Computed values

According to r²SCAN, Sb at the Pb position (Sb_Pb) (next to 4 S and 2 Te) in ordered PbS0.5Te0.5 in P-1, No. 2 (site fraction 1/16) has an a-axis lattice constant of 4.412 Å, a b-axis length of 7.497 Å, a c lattice constant of 7.719 Å, an average bond length at the dopant site (6 nearest neighbors) of 2.939 Å and a per-atom volume change ΔV/V0 of -0.697 %.
According to GGA-PBEsol, ordered Cd0.8Hg0.2Te in I-4m2, No. 119 has a cell volume per atom of 34 A^3/atom.
According to r²SCAN+rVV10, Cl substituting for S (site 3 of 4) in WSnS4 in P-3m1 (1 in 24) has an energy of substitution of 1.2 eV.
At the r²SCAN level, ordered HgSe0.2Te0.8 (100) in I-4, No. 82 (slab thickness = 5.1 Å) shows a conduction band minimum below the vacuum level of 3.5 eV.
According to r²SCAN, the niobium cobalt platinum germanide Nb2CoPtGe2 in Pmc2_1, No. 26 has a density of states within about 0.4 eV of the Fermi energy of 0.566 states/eV per atom and an enthalpy of mixing ΔH_mix from the Pnma end members NbCoGe and NbPtGe of -1.445 meV/atom.
According to r²SCAN+SOC, the (11-20) surface of PtPd in P-6m2 (4.1 Å film) has a calculated VBM–CBM gap of 0.0 eV.
According to PBEsol+SOC, the holmium iron boride HoFe2B2 in I4/mmm, No. 139 has a density of states within about 0.2 eV of the Fermi energy of 1.227 states/eV per atom, a largest local spin magnetic moment μ_spin of 3.534 μ_B and a maximum absolute local orbital moment of 3.676 μ_B.
At the HISS level, a (110) surface slab of intermetallic Sc2HfCu (ca. 9 Å thick, in the ordered crystal's own setting) shows a density of states within about 0.2 eV of the Fermi energy of 0.822 states/eV per atom.
At the r²SCAN+D3(BJ) level, the (11-20) surface of Zr4AsN2S in P-6m2 (8.4 Å film) shows a work function of 3.2 eV.
According to SCAN+rVV10, Zn substituting for Al (4-fold site) in CaPtAl4 in P21/m (1 in 16) (remark: doubtful: it includes the strain energy of another functional's geometry) has an energy of substitution of 0.7 eV.
According to r²SCAN, P substituting for C (site 2 of 2) in LiC2O2 in C2/m (1 in 20) has a total magnetization of the cell of 1 μ_B and a largest local spin magnetic moment μ_spin of 0.137 μ_B.
According to HSE06, intermetallic Ba2Rh in P-3m1, No. 164 (remark: doubtful) has a density of states within about 0.2 eV of the Fermi energy of 0.533 states/eV per atom.
According to GGA-PBEsol, the (001) surface plane of titanium nickel phosphide TiNi4P2 in P4_2/mnm, No. 136 (slab thickness = 8.8 Å) has a density of states within about 0.2 eV of the Fermi energy of 0.857 states/eV per atom.
According to HSE06, stannite-type Cu2HgSiTe4 has a calculated largest spacing between adjacent energy levels near the Fermi level of 0.826 eV and a calculated E_gap (HOMO-LUMO) of 0.826 eV.
At the GGA-PBEsol level, intermetallic Ta4Ir (101) in I4/m, No. 87 (slab thickness = 9.0 Å) shows a surface energy γ of 3.2 J m-2.
According to GGA-PBEsol, neutral antisite Rh on the Pd sublattice (Rh_Pd) (next to 6 Pd and 6 Rh) in intermetallic Rh2Pd7 in P-31m, No. 162 (27-atom supercell) has a density of states within about 0.4 eV of the Fermi energy of 1.708 states/eV per atom.
At the PBEsol+DMFT level, the yttrium nickel palladium arsenide Y4Ni3PdAs4 in Pmm2, No. 25 shows a calculated VBM–CBM gap of 0.0 eV.
At the HISS level, MgAgAs-type LuPtSb (110) (slab thickness = 6.8 Å) (remark: doubtful: it includes the strain energy of another functional's geometry) shows a surface energy γ of 1.4 J m-2.
According to optB86b-vdW, the (110) surface of Sn3Se4 in C2/m (11.5 Å film) has an ionization potential (IP) of 5.0 eV.
At the HISS level, a neutral O-site vacancy (V_O) in scandium gallium oxide Sc6Ga2O in Fm-3m, No. 225 (36-atom supercell) shows a density of states within about 0.4 eV of the Fermi energy of 0.848 states/eV per atom.
According to rVV10, ThOHCl in R-3m has a single-crystal elastic constant C13 of 15.98 GPa, a single-crystal elastic constant C33 of 48.00 GPa, a single-crystal elastic constant C44 of 13.26 GPa and a Poisson's ratio from the Hill-averaged bulk and shear moduli of 0.247.
At the HSE06 level, S at the P position (S_P) (next to 2 Ga and 2 In) in In3Ga5P2Sb6 in Pmm2, No. 25 (site fraction 1/4) shows a calculated E_gap (HOMO-LUMO) of 0.000 eV.
According to MACE-MPA-0 (machine-learned potential), intermetallic MgPtGa3 in I4mm, No. 107 has a compression modulus of 73 GPa.
According to GGA-PBEsol, W substituting for Ta (next to 4 As and 2 P) in Ta3Nb3AsP5 in P1 (1 in 12) has an energy of substitution of 1.0 eV.